DFT results

Task: estimate the PBEsol ΔSCF on r2SCAN+rVV10 geometries result for an F atom (bonded to 2 Rh of the surface) of reacted ClF3 (split into Cl (on Rh) and 3 × F (on Rh)) on clean Rh(111) (coverage 1.01 per nm²) (remark: its lab check passed, but had no case like this; other products may be lower).
Answer: F 1s core-level binding energy relative to EF (calibrated against one experimental peak) 682.62 eV

Task: estimate the r2SCAN ΔSCF on r2SCAN+rVV10 geometries result for a surface F atom (bonded to N of the adsorbate; 1.5 Å above the adsorbate-free surface's top heavy atom) beside reacted NH (turned into FHN (with F from the slab, on Al)) on F-terminated α-Al₂O₃(0001) with a bridging F coverage of 15.3 nm⁻² (coverage 0.73 per nm²) (remark: its lab check passed, but had no case like this; other products may be lower).
Answer: F 1s XPS peak position on a binding-energy scale zeroed at the adsorbate-free surface's vacuum level and calibrated with one measured line 692.55 eV